At the optB88-vdW//r2SCAN+rVV10 level, the reaction C3H7O* → C3H6 + O* + H* at a full inhibitor layer of isopropanol (bound by iPrOH → C3H7O* + ½ H2; 3.8 per nm²) on Ru (0001), bare (in-plane cell area 1.57 nm²) (remark: r2SCAN+rVV10 missed its lab check on layers' densities and losses; other bonds change too; the products may lie far above their lowest places) shows a reaction energy ΔE, products in the adsorbed state of 0.05 eV.
At the PBEsol ΔSCF on r2SCAN+rVV10 geometries level, a-InGaZnO4 functionalized with OH at 6.9 groups/nm² (remark: its lab check passed, but had no case like this; one small patch, and a learned potential made the glass; the surface is metastable, as it has a lower form) shows an O 1s core-electron binding energy (CEBE) in the slab interior at ~5 Å depth, referred to vacuum and anchored to one measured line of 534.64 eV.
At the r2SCAN + T-matrix and Boltzmann transport level, B on N's site in beta-Si3N4 in P63/m (2c (on the threefold axis) N site, neutral, B relaxed off the site, 1e20 defects/cm³, 300 K, relaxation-time approximation) (remark: this method missed its lab check; this method makes the pure crystal's conductivity far too high) shows a frequency below which phonons carry 50% of the heat of 3.8 THz and a phonon mean free path at 50% cumulative thermal conductivity of 420 nm.
According to BEEF-vdW on rescaled rev-vdW-DF2 geometries, Ta in place of one Mo atom 0.7 Å below the stepped Mo(321) surface (remark: the same calculation in rev-vdW-DF2 missed its lab check on pure metals) has an E_f(Ta_Mo) with respect to solid Ta and Mo of -0.43 eV and an E_seg (vs. equivalent site 4.0 Å deep, negative when this site is preferred) of 0.07 eV.